Calculated properties

## [Zr(C4H4O6)(OH)(H2O)4]⁺ in aqueous solution, pentagonal bipyramidal, singlet, ligand bound by 1 alcohol O and 1 carboxyl O, protonated at alcohol O and carboxyl O; ligand, in any protonation state: L-tartrate
B3LYP-D4/C-PCM with 12 explicit outer waters results
average Zr–O_alc distance: 2.053 Å
average distance from zirconium to the coordinated carboxyl oxygen: 2.192 Å
mean bond length ⟨Zr–OH⟩: 2.009 Å
average Zr–OH₂ bond length: 2.273 Å
total number of HBs donated to the outer solvating waters: 8
number of H-bonds accepted by the solute from the outer waters: 5